DFT results

HISS run on zinc-blende SiGe (space group F-43m), interstitial H next to interstitial O, an ordered alloy, net spin 1 μB at charge 0 and 0 μB at charge -1 (remark: one charge is never the lowest (negative U); this method missed its lab check) finished: trap level Et − Ev (1-/0) = 0.73 eV, trap depth Ec − Et (1-/0) = 0.63 eV
HISS run on β-gallium(III) oxide (space group C2/m, monoclinic), Al–vacancy defect pair (Al_Ga–V_O), on the O site with 3 Ga neighbours at a mean 1.91 Å and the Ga site with 6 O neighbours at a mean 2.00 Å, net spin 0 μB at charge +2 and 1 μB at charge +1, in a metastable form at charge +2 (remark: one charge is never the lowest (negative U); the pair isn't bound at some charges; the host also self-traps holes; such values missed their lab check) finished: vertical luminescence energy for valence-band hole capture, initial defect charge +1 = 1.90 eV